First-principles data

formula  system  theory  remark  formation energy relative to bulk monoclinic P21/c and gas-phase HF and H₂O at 0 K [meV per cation]
unsupported (011) nanosheet comprising 8 cationic layers of orthorhombic Pca21-Hf₀.₅Zr₀.₅O₂  c-axis polarization, plane-by-plane Hf/Zr alternation, top and bottom each with 3 × (2 F in place of one O) per 37 Å² cell  PBEsol on r²SCAN+rVV10 geometries  not checked against measurements; includes the effect of the field from its faces' net charge  -151.7